SnGa (P63mc) / DFT (PBEsol) / electronic DOS g(EF): 0.406 states/eV per atom / Fermi velocity averaged over the Fermi surface: 8.918 10⁵ m/s
InTlNP (R3m), under 1.5 GPa pressure / DFT (PBEsol) / electronic DOS g(EF): 0.192 states/eV per atom
Ti2TaNbSi2Ge2 (Pmm2), -1% biaxial strain in the (010) plane / DFT (PBEsol) / electronic DOS g(EF): 0.479 states/eV per atom
zirconium trichloride (P-31m) / PBE+D3(BJ) / electronic DOS g(EF): 0.898 states/eV per atom
Ba2CuTe3 (barium copper telluride) (P-6), under 8 GPa pressure / LAK (remark: doubtful) / electronic DOS g(EF): 0.226 states/eV per atom
C15 Zn2Hf / r2SCAN+SOC / electronic DOS g(EF): 1.242 states/eV per atom / Hill shear modulus: 68.80 GPa / Hill-averaged Young's modulus: 173.9 GPa / elastic stiffness c11: 213.6 GPa / elastic stiffness c12: 77.06 GPa / elastic stiffness c44: 69.17 GPa
Nb3CrN4 (niobium chromium nitride) (Imm2), under 12 GPa pressure / optB86b-vdW / electronic DOS g(EF): 0.352 states/eV per atom
Hf3NbC4 (hafnium niobium carbide) (Pm-3m), under 8 GPa pressure / DFT (PBE) (remark: doubtful) / electronic DOS g(EF): 0.193 states/eV per atom
nickel (P63/mmc) / DFT (PBE) / electronic DOS g(EF): 1.705 states/eV per atom / Fermi velocity averaged over the Fermi surface: 2.210 10⁵ m/s / spin polarisation near the Fermi level: -80.36 % / highest spin moment of any atom: 0.669 μB [expt.: Ni (fcc, Fm-3m): ordered moment = 0.6 μB (for Ni, 0 K, neutron diffraction)]
CoNiSi4 (R-3m) / r2SCAN meta-GGA / electronic DOS g(EF): 0.181 states/eV per atom
Ba2AsVO6 (Pm), on the lattice of Ba2SbVO6 / r2SCAN meta-GGA / electronic DOS g(EF): 0.157 states/eV per atom / spin polarisation near the Fermi level: 70.11 %
ordered W0.5Mo0.5Te2, sheet, +1% uniaxial strain along the shortest lattice vector / DFT (PBE) / electronic DOS g(EF): 0.169 states/eV per atom
WMn intermetallic (Cmmm) / DFT-LDA / electronic DOS g(EF): 0.938 states/eV per atom / Fermi velocity averaged over the Fermi surface: 4.266 10⁵ m/s / spin polarisation near the Fermi level: 39.66 % / highest spin moment of any atom: 1.329 μB
hafnium nitride (P63mc) / r2SCAN meta-GGA / electronic DOS g(EF): 0.673 states/eV per atom / relative energy vs. the P63/mmc polymorph: 456.7 meV atom⁻¹
alpha-iron / LAK / electronic DOS g(EF): 0.735 states/eV per atom / Fermi velocity averaged over the Fermi surface: 5.001 10⁵ m/s / spin polarisation near the Fermi level: -67.57 % / highest spin moment of any atom: 2.898 μB [expt.: ordered moment = 2.22 μB (bcc, for Fe, polarised neutron diffraction)]
PtNiSi2 (platinum nickel silicide) (Pmc21), +2% uniaxial deformation along [010] / WC / electronic DOS g(EF): 0.285 states/eV per atom
Ti2CN (P4/mmm), +3% biaxial strain in the (001) plane / PW91 / electronic DOS g(EF): 0.335 states/eV per atom / Fermi velocity averaged over the Fermi surface: 5.801 10⁵ m/s
VNbTaZrC4 (R3m) / r2SCAN+D3(BJ)-ATM+SOC / electronic DOS g(EF): 0.403 states/eV per atom
RuWC2 (P3m1) / r2SCAN meta-GGA (remark: doubtful) / electronic DOS g(EF): 0.311 states/eV per atom
Pd3Cd3Sb2 (palladium cadmium antimonide) (Pm) / AM05 / electronic DOS g(EF): 0.396 states/eV per atom
titanium ditelluride (P63/mmc), constrained to the MoTe2 lattice / optB88-vdW / electronic DOS g(EF): 0.623 states/eV per atom
BaSiO2S (P4/mmm), under 10 GPa pressure / DFT-LDA / electronic DOS g(EF): 0.080 states/eV per atom
AlPbSiH (P3m1), constrained to the BaAlSiH lattice / rVV10 / electronic DOS g(EF): 0.161 states/eV per atom / Fermi velocity averaged over the Fermi surface: 4.855 10⁵ m/s
ZrVH4 (zirconium vanadium hydride) (C2/m), constrained to the ZrTiH4 lattice / DFT (PBEsol) / electronic DOS g(EF): 0.484 states/eV per atom / spin polarisation near the Fermi level: 27.51 % / highest spin moment of any atom: 0.858 μB